[HSE06] AuGeSe3 (C2/m, No. 12): theoretical band gap = 0.0 eV
[r2SCAN+rVV10] C12H18N2O4 (P21, No. 4): mean Bader charge (C) = 0.46 e, mean Bader charge (H) = 0.04 e, mean Bader charge (O) = -1.18 e, mean Bader charge (N) = -0.76 e
[r2SCAN] Ba2PdAg3In4 (P-4m2, No. 115): reflectance (450 nm) = 52 %, reflectance (550 nm) = 69 %, reflectance (633 nm) = 71 %, reflectance (650 nm) = 70 %
[r2SCAN+rVV10] C4H6CdO2S4 (C2/c, No. 15): nearest neighbours (H–C) = 1.09 Å, nearest neighbours (C–O) = 1.32 Å, nearest neighbours (C–S) = 1.69 Å, nearest neighbours (Cd–S) = 2.64 Å
[r2SCAN+U] MgZnMnO4 (Imma, No. 74): shear modulus = 80.4 GPa, Young's modulus = 208 GPa, Poisson ratio = 0.29, density = 4.85 g/cm³, hydrostatic bulk modulus = 168 GPa, universal anisotropy index = 0.57
[r2SCAN+U] K2WF7 (C2/c, No. 15): sizes of spin moments (with spin-orbit coupling, W) = 0.46 μB, net spin moment (with spin-orbit coupling) = 0.97 μB per formula unit
[r2SCAN] SrRhAgP (P4/nmm, No. 129): resistivity times mean free path along worst axis = 52.4 ×10⁻¹⁶ Ω m²
[r2SCAN+rVV10] Ba6NSe2I3 (C2/m): nearest neighbours (Ba–N) = 2.82 Å, nearest neighbours (Ba–Se) = 3.21 Å, nearest neighbours (Ba–I) = 3.50 Å